Computed values

1. single In adatom at a close-packed step on vicinal Cu(100): RPBE (remark: the same calculation in r2SCAN+rVV10 missed its lab check on metal adatoms) adsorption energy at the step's foot, from the free atom (negative if bound) -2.507 eV